Computed values

## Mg3SeTe2(010) surface (#9), slab thickness = 20.0 Å
DFT-PBEsol results
ionization energy: 5.81 eV